Ga5Sc3O12 (space group Ia-3d) was studied in HSE06 (on a learned potential's structures, which DFT didn't relax again where its forces were small, with any size correction from that potential's own relaxations, and in HSE06's lattice), where its migration barrier for interstitial Cu along the easiest path, by HSE06 equals 0.734 eV.